Computed values

Task: estimate the GGA-PBEsol result for a (112̄0) slab of AgLi₂ [No. 191].
Answer: surface energy per unit area 0.70 J m⁻²

Task: estimate the r²SCAN result for a (331) slab of antifluorite lithium telluride [No. 225].
Answer: surface energy per unit area 0.34 J m⁻²

Task: estimate the r²SCAN result for a (210) slab of strontium indate [No. 227] (remark: may be polar).
Answer: surface energy per unit area 1.26 J m⁻²

Q: What does r²SCAN give for a (001) slab of Ni₆CuO₁₂ [No. 44]?
A: The surface energy per unit area is 0.84 J m⁻².

Task: estimate the r2SCAN+U result for the (0001) surface of AgCu3O2 [R-3m].
Answer: surface energy per unit area 0.46 J m⁻²

Q: What does r²SCAN give for the (010) surface of LaScSi2O4N2 [C2/c]?
A: The surface energy per unit area is 1.33 J m⁻².

Q: What does r²SCAN give for the (100) surface of CaV2O6 [C2/m]?
A: The surface energy per unit area is 0.48 J m⁻².

Task: estimate the r²SCAN result for the (121) surface of Al2H3F3 [P1].
Answer: surface energy per unit area 0.76 J m⁻²